Calculated properties

Formula; Symmetry; Functional; Result
AsB4P2Sb; P-4m2; r²SCAN; hole mass (harmonic mean over directions) 0.240 m_e
As4CdGa2Sn; I-42m; PBE0-1/3; computed band gap 1.72 eV
Au4CaPd; Amm2; PET-OMat-S (machine-learned potential); volume 20.6 Å³/atom
Zn2SnSe4; P-42m; r²SCAN; mean electron effective mass 0.15 m_e